Calculated properties

compound & space group & case & method & remark & E_form [eV] \\
\hline
In₃Ga₂P₂Sb₃ & C2, #5 & neutral V_P center, 30-atom host supercell, chemical potentials taken from the elemental phases & LDA & doubtful: it includes the strain energy of another functional's geometry & 2.66 \\